Computed values

| Crystal | Space group | Case | Theory | Remark | Result |
|---|---|---|---|---|---|
| hexagonal tricobalt nitride | - | - | optB86b-vdW | - | density of states within about 0.4 eV of the Fermi energy 1.280 states/eV per atom; spin polarization near the Fermi level -41.01 %; largest atomic spin magnetic moment 0.806 Bohr magnetons |
| Ba2Mg4InGa3 | P-4m2 | - | mBEEF | - | density of states within about 0.4 eV of the Fermi energy 0.607 states/eV per atom |
| AlRu<sub>2</sub>Ta<sub>3</sub> | P4/mmm, tetragonal | neutral Ta vacancy (next to 4 Al, 4 Ru and 4 Ta), calculated in a cell of 24 atoms | PBEsol | - | density of states within about 0.4 eV of the Fermi energy 0.744 states/eV per atom |
| Y2IrPd3Ga4 | P-4m2 | Ag substituting for Ir, 1 in 4 | PBEsol | - | density of states within about 0.4 eV of the Fermi energy 0.549 states/eV per atom |
| GaMg<sub>6</sub>Zn | I4/mmm, tetragonal | - | r2SCAN | doubtful | density of states within about 0.4 eV of the Fermi energy 0.349 states/eV per atom |
| MoV<sub>6</sub>W<sub>5</sub> | C2/m, monoclinic | substitutional Nb impurity at the W site (site 2 of 3), 1 in every 10 substituted | r²SCAN+SOC | - | density of states within about 0.4 eV of the Fermi energy 0.954 states/eV per atom |
| CoCrRu<sub>2</sub> | P4/mmm, tetragonal | - | r²SCAN+rVV10 | doubtful | density of states within about 0.4 eV of the Fermi energy 0.974 states/eV per atom; spin polarization near the Fermi level -18.96 %; largest atomic spin magnetic moment 2.584 Bohr magnetons |
| Lu5Tl3 | P63/mcm | neutral Lu vacancy (8-fold site), 32-atom cell | BEEF-vdW | - | density of states within about 0.4 eV of the Fermi energy 1.069 states/eV per atom |